Computed values

At the PBEsol ΔSCF on r²SCAN+rVV10 geometries level, a surface Si atom (bonded to 4 Si; 2.1 Å below the adsorbate-free surface's top heavy atom; one of 2 alike) beside reacted HF (split into F (on Si) and H (on Si)) on clean silicon (111) surface with its 2×2 adatom–rest-atom reconstruction (coverage 0.65 per nm²) (remark: the real surface's full reconstruction is left out; other products may be lower) shows a Si 2p3/2 BE (vs. E_vac of the adsorbate-free surface, one-point calibration to experiment) of 104.09 eV and a Si 2p3/2 CLS relative to the substrate component of -0.14 eV.